Computed values

| compound | symmetry | method | calculated VBM–CBM gap [eV] |
|---|---|---|---|
| ordered In$_{0.2}$Al$_{0.8}$Sb | Imm2, #44 | r2SCAN | 1.34 |